Simulation summary

When acid hydrolysis of the Si–O bond in the SiO₂ cluster model Si(OH)₃-OSi(OH)₃ by aqueous H₃O⁺ (no further explicit waters, etchant at 1 mol/L, associative path) is calculated with ωB97M-V/C-PCM//B3LYP-D4 (remark: this method missed its lab check; with so few waters the separated reactants lie too high, so the etchant seems too reactive), the Gibbs energy of the reactant complex relative to the separated reactants (25 °C) is -32.3 kJ/mol, the Gibbs energy of the first transition state relative to the separated reactants (Si-O forms, 25 °C) is 46.1 kJ/mol, the Gibbs energy of the intermediate relative to the separated reactants (adduct, 25 °C) is 29.3 kJ/mol, the Gibbs energy of the second transition state relative to the separated reactants (Si-O breaks, 25 °C) is 40.0 kJ/mol and the Gibbs energy of the product complex relative to the separated reactants (25 °C) is 8.2 kJ/mol. When TaCl₃(ads) on nitrogen-terminated ε-TaN(101̄1) is calculated with RPBE//rev-vdW-DF2 (remark: the same calculation in rev-vdW-DF2 missed its lab check on binding energies; may be bound too weakly, as this method favours another spin), the harmonic free energy of adsorption at 10 Pa (200 °C) is -2.79 eV, the harmonic free energy of adsorption at 10 Pa (300 °C) is -2.52 eV and the harmonic free energy of adsorption at 10 Pa (400 °C) is -2.25 eV. We ran rev-vdW-DF2 on scission of surface-bound SiFCH₃ into surface-bound CH₃ and SiF on the Co/Si termination of CoSi(100) (remark: not checked against measurements) and found that its reaction energy (each species adsorbed separately) is 0.37 eV. We ran RPBE//r²SCAN+rVV10 on the etch step (*CH2)SiF2(CH3) + HF(g) → *CH3 + SiF3(CH3)(g) (HF breaking the last Si-C back bond) on (101)-oriented α-cristobalite SiO₂ with 4.9 single surface silanol groups per square nanometer (computational cell spanning 1.63 nm² in the surface plane) (remark: r2SCAN+rVV10 missed its lab check on barriers) and found that its activation barrier (from the adsorbed state) is 1.96 eV, its transition-state energy (relative to the separated reactants) is 1.65 eV and its reverse barrier (from the adsorbed products) is 3.02 eV.